DFT results

| compound | symmetry | case | theory | remark | result | experimental value |
|---|---|---|---|---|---|---|
| ordered Zr0.25Ti0.75O2 | C222, no. 21 | +0.5% uniaxial strain along [010] | PBEsol+U | - | theoretical electronic band gap 2.60 eV | - |
| ScAlO3 | R3c, no. 161 | - | DFT (PBE) | - | hole eff. mass (directional harmonic avg.) 1.144 mₑ | - |
| ordered Ba0.5Sr0.5Hf0.5Ti0.5O3 | P4/nmm, no. 129 | -0.75% biaxial strain in the (001) plane | r2SCAN meta-GGA | doubtful | hole eff. mass (directional harmonic avg.) 1.373 mₑ | - |
| NiO | P4/nmm | - | DFT-LDA | doubtful | net magnetization 0.00 μ_B/atom | - |
| Ag3As | Pmm2, no. 25 | - | DFT-LDA | - | volume 16.8 Å^3/atom | - |
| Ti3WGe8 | Amm2, no. 38 | - | SevenNet-0 (machine-learned potential) | doubtful: it relaxed to a cell whose proportions differ from the given one's by over 8%; without LO-TO splitting | highest phonon wavenumber at q = 0 (without LO–TO splitting) 234 cm^-1 | - |
| fluorite ZrO2 | - | at 4 GPa | DFT (PBE) | without LO-TO splitting | highest phonon wavenumber at q = 0 (without LO–TO splitting) 560 cm^-1 | ZrO2 (monoclinic, P21/c) at ambient pressure: highest zone-centre phonon 757 cm⁻¹ (highest Raman-active mode, Raman spectroscopy) |
| LuYAl2O6 | P4/mmm, no. 123 | - | r2SCAN+rVV10 | - | electron effective mass m* 0.47 mₑ | - |
| paraelectric LiTaO3 | - | at 4 GPa | HSE03 | - | theoretical electronic band gap 4.55 eV | LiTaO3 (R3c) at ambient pressure: band gap 4.6 eV |
| Fe3Cu4In | Pmmm, no. 47 | - | MACE-MPA-0 (machine-learned potential) | without LO-TO splitting | highest phonon wavenumber at q = 0 (without LO–TO splitting) 230 cm^-1 | - |
| Li2BiNbO6 | R-3, no. 148 | - | DFT (PBE) | without LO-TO splitting | highest phonon wavenumber at q = 0 (without LO–TO splitting) 722 cm^-1 | - |
| La2RuCuSb4 | P-4m2, no. 115 | +1% biaxial strain in the (100) plane, other dimensions held | DFT (PBE) | - | net magnetization 0.05 μ_B/atom | - |